First-principles data

Within r2SCAN+rVV10, MnSn2SbS5 (Cmc21, #36) is found to have a mean Bader basin volume (Mn) of 11.7 Å³, a mean Bader basin volume (Sn) of 23.0 Å³, a mean Bader basin volume (Sb) of 21.1 Å³ and a mean Bader basin volume (S) of 26.8 Å³. BaMnCl6 (C2/c, #15) was studied in HSE, where its calculated band gap equals 1.91 eV. Within r²SCAN, VPd2Pt6 (C2/m, #12) is found to have a sizes of spin moments (with spin-orbit coupling, V) of 1.27 μB. CsCu2F5 (P21/c) was studied in HSE, where its calculated least direct gap equals 4.55 eV. ScRhZn (Cmcm) was studied in r²SCAN, where its states at the Fermi level per eV per atom of its element (Sc 3d) equals 0.77, its states at the Fermi level per eV per atom of its element (Rh 4d) equals 0.27 and its states at the Fermi level per eV per atom of its element (Zn 3d) equals 0.014. Within r²SCAN, La2CuGe3 (Fmmm, #69) (remark: metallic, and in good metals electrons carry most of the heat) is found to have a bulk over shear modulus of 1.43, a longitudinal sound speed of 4.84 km/s, a transverse sound speed of 2.91 km/s, a mean sound speed of 3.22 km/s, a Debye temperature of 339 K and a minimum lattice thermal conductivity of 0.74 W/(m K). Within r²SCAN, Ba6PtAgAu (P-31c, #163) is found to have a resistivity times mean free path along worst axis of 68.7 ×10⁻¹⁶ Ω m². AgGeO3 (Pmma) was studied in r2SCAN+rVV10, where its calculated band gap equals 0.68 eV. Within r²SCAN, Nb2Mn3Sn (P63/mmc, #194) is found to have a nearest neighbours (Mn–Mn) of 2.41 Å, a nearest neighbours (Mn–Sn) of 2.65 Å and a nearest neighbours (Nb–Sn) of 3.01 Å. Within GW (G0W0@r2SCAN), Ca2Hf3O8 (C2/m, #12) is found to have a calculated least direct gap of 6.79 eV, a quasiparticle weight at valence top of 0.78, a quasiparticle weight at conduction bottom of 0.83, a calculated band gap with spin-orbit coupling of 6.64 eV and a calculated least direct gap with spin-orbit coupling of 6.79 eV. Within r2SCAN+rVV10, K6SnI8 (Fm-3m, #225) is found to have a bulk over shear modulus of 1.92, a longitudinal sound speed of 2.45 km/s, a transverse sound speed of 1.36 km/s, a mean sound speed of 1.51 km/s, a Debye temperature of 127 K and a minimum lattice thermal conductivity of 0.23 W/(m K). C10H5ClO3 (P-1, #2) was studied in r2SCAN+rVV10, where its electrons per atom (filled shells, C 2p) equals 2.6, its band centre from the valence band top (filled shells, C 2p) equals -5.30 eV, its electrons per atom (filled shells, H 1s) equals 0.7, its band centre from the valence band top (filled shells, H 1s) equals -6.06 eV, its electrons per atom (filled shells, O 2p) equals 4.4 and its band centre from the valence band top (filled shells, O 2p) equals -3.86 eV.